Within DFT-r2SCAN, orthorhombic Y-Cd-Tl compound Y₆CdTl₅ (Cmmm, #65) (remark: the magnetic order is undecided) is found to have a net magnetic moment of 0.09 μB/atom.
The (201) face of monoclinic La-Mg-Tl compound La₃Mg₇Tl₄ (C2/m, #12) was studied in DFT-r2SCAN, where its surface energy equals 0.88 J/m2.
orthorhombic Ho-Ni-Al compound Ho₂Ni₂Al (Immm, #71) was studied in r²SCAN, for the best-conducting or the mean polarisation, where its energy of the lowest plasmon for the best-conducting or the mean polarisation equals 14.62 eV.
monoclinic CaLaCrMoO₆ (Pc, #7) was studied in DFT-r2SCAN, where its formation energy equals -2.87 eV/atom.
Within r²SCAN+rVV10, monoclinic titanium(IV) nitrate (P2₁/c, #14) is found to have a density of 2.37 g/cm³, an energy above competing phases of -38 meV/atom and a cohesive energy of 4.24 eV/atom. In experiments on it, the density is 2.16 g/cm³.
Within DFT-HSE06, monoclinic CaGe(PO₄)₂ (C2/c, #15) is found to have a calculated least direct gap of 6.67 eV.
Pt5Au4 (I4/mmm) was studied in the bands' velocities (r²SCAN, with PBEsol's spin-orbit correction), where its plasma energy in r2SCAN, with any correction for spin-orbit coupling equals 4.85 eV.
Within DFT-HSE06, triclinic silver zinc indium sulfide AgZn₃InS₅ (P1, #1) (temperature: 300) is found to have a lattice thermal conductivity along c at 300 K by the Boltzmann equation in HSE06 of 4.42 W/(m K).